Simulation summary

aqueous-phase Ga–N bond scission by HF + H3O⁺ in the GaN model cluster Ga(NH2)2(NH3)-NHGa(NH2)2(NH3), 3 additional explicit water molecules, 1 M preassociated etchant, incoming ligand binds to the metal first by PBE0-D3(BJ)/SMD//B3LYP-D4 (remark: this method missed its lab check; the change with temperature is unreliable; the metal has fewer neighbors than in many solids, so may react far more easily than its film; the metal may hold too few waters; ωB97M-V's barriers on metals are below measured ones; forms with a further bridge, which can be much lower, were left out) → log10(k_Eyring/s⁻¹) per bond at 80 °C with 1 mol/L pre-associated etchant 3.2
the aqueous cleavage of the Al-N bond of Al(OH)2(H2O)-NH2 (a cluster model of AlN) by H3PO4, 3 further explicit waters, etchant at 1 mol/L, a path on which the metal first binds the new group by PBE0-D3(BJ)/SMD//B3LYP-D4 (remark: this method missed its lab check; the change with temperature is unreliable; the metal has fewer neighbors than in many solids, so may react far more easily than its film; the metal may hold too few waters; ωB97M-V's barriers on metals are below measured ones) → log10(k_Eyring/s⁻¹) per bond at 80 °C with 1 mol/L etchant 7.9, log10(k_Eyring/s⁻¹) per bond at 160 °C with 1 mol/L etchant 8.2